{"formula": "LaScSiO5", "sg": "C2/c, no. 15", "xc": "r²SCAN", "enthalpy of formation [eV per atom]": -3.55}
{"formula": "WMo6Re2C9", "sg": "P-6m2, no. 187", "xc": "r²SCAN", "enthalpy of formation [eV per atom]": -0.12}
{"formula": "Al4Ti3O12", "sg": "R3m, no. 160", "case": "no spin", "xc": "r2SCAN+U", "enthalpy of formation [eV per atom]": -3.20}
{"formula": "Lu2RuO6", "sg": "C2/c", "xc": "HSE", "enthalpy of formation [eV per atom]": -2.36}
{"formula": "PtGeSe", "sg": "Pmn21, no. 31", "xc": "r2SCAN+rVV10", "enthalpy of formation [eV per atom]": -0.59}
{"formula": "AgMg2NiFe2O4(BO3)2", "sg": "Pbam, no. 55", "xc": "r2SCAN+U", "enthalpy of formation [eV per atom]": -2.07}
{"formula": "ordered CaMg0.5Zn0.5AsCl", "sg": "R3m, no. 160", "xc": "HSE", "enthalpy of formation [eV per atom]": -1.53}
{"formula": "CdPb2As2", "sg": "R-3m, no. 166", "xc": "r2SCAN+rVV10", "enthalpy of formation [eV per atom]": -0.08}
{"formula": "MnP-type PdSi", "sg": "Pnma, no. 62", "case": "no spin", "xc": "r²SCAN", "enthalpy of formation [eV per atom]": -0.51, "expt.": "PdSi (Pnma): formation enthalpy -57.7 kJ/mol (298 K)"}
{"formula": "Li3NbO3", "sg": "P63/mmc, no. 194", "xc": "r²SCAN", "enthalpy of formation [eV per atom]": -2.12}
{"formula": "TaPd2Ge3", "sg": "P212121, no. 19", "xc": "r²SCAN", "enthalpy of formation [eV per atom]": -0.20}
{"formula": "CsMn4AsS3", "sg": "Cmcm", "xc": "HSE", "enthalpy of formation [eV per atom]": -1.05}
{"formula": "Ca2OSe", "sg": "R-3m, no. 166", "xc": "r²SCAN", "enthalpy of formation [eV per atom]": -2.55}
{"formula": "PAt3O4", "sg": "P21/m, no. 11", "xc": "r2SCAN+rVV10", "enthalpy of formation [eV per atom]": -1.06}
{"formula": "Ba4Zn3Fe2Si3O16", "sg": "P1, no. 1", "xc": "HSE", "enthalpy of formation [eV per atom]": -2.52}
{"formula": "Cr6C", "sg": "P4/mmm, no. 123", "xc": "r²SCAN", "enthalpy of formation [eV per atom]": 0.03}